Calculated properties

W4SSe7 in P3m1, Ga substituting for W (site 1 of 4), 1 in 12
functional: MACE-MPA-0+D3(BJ) (machine-learned potential)
substitution energy E_sub: 2.42 eV

ScGe₂SbTe₅ in P3m1, neutral antisite Sc on the Sb sublattice, 36-atom cell, from the pure elements
functional: MACE-MPA-0 (machine-learned potential)
remark: doubtful: it includes the strain energy of another functional's geometry
defect formation energy: -2.33 eV

Al₄Cu₂Ni in R3m, (11-20) face, 4.1 Å film
functional: DFT-PBE
surface formation energy: 1.24 J/m^2

Pb₂SnCGe₂ in P3m1
functional: DFT-PBE
density of states N(E) averaged over approximately E_F ± 0.4 eV: 0.260 states/eV per atom

ordered Ta₀.₆Nb₀.₄C in C2/m, Hf substituting for Ta (site 2 of 2), 16.7% Hf
functional: DFT-r2SCAN
lattice parameter a: 10.03 Å
lattice parameter b: 4.487 Å
unit-cell edge length c: 7.094 Å
average distance from the dopant site to its 6 nearest neighbors: 2.264 Å
change in cell volume per atom: 0.943 %

vacancy-ordered double perovskite Rb2PtBr6 in Fm-3m, neutral Br interstitial, 36-atom cell
functional: DFT-PBE
remark: doubtful: the moment doesn't fit the electron count, so bands are partly filled on this k-mesh
total magnetization of the cell: 0.832 μ_B
highest spin magnetic moment among all atomic sites: 0.169 μ_B

SnHfO₄ in Pmn2₁
functional: DFT-PBEsol
calculated largest E_g near the Fermi energy: 2.019 eV
calculated energy gap between occupied and unoccupied states: 2.019 eV

HgBaO₂ in R-3m, (11-20) face, 4.2 Å film
functional: PBEsol+D3(BJ)
valence band maximum below the vacuum level: 3.84 eV